Calculations on CaCoSi$_{2}$(100) (P2$_{1}$/m) with RPBE (remark: on (100), N next to Ca, H to Si) yield a dissociative chemisorption energy of NH$_{3}$ with fragments on neighbouring sites at the RPBE level of -0.76 eV.